Simulation summary

Q: What does hybrid DFT (HSE06) give for interstitial Cl in cubic Y2O3 (Ia-3) (remark: the guest may have taken a host atom's site)?
A: The distance between Cl and its nearest neighbor Y in the +1 charge state is 2.53 angstrom and the distance between Cl and its nearest neighbor Y in the -1 charge state is 2.54 angstrom.